Simulation summary

Crystal  Space group  Functional  Theoretical band gap [eV]
rhombohedral RbSbTe2  R3m, No. 160  DFT-r2SCAN  0.88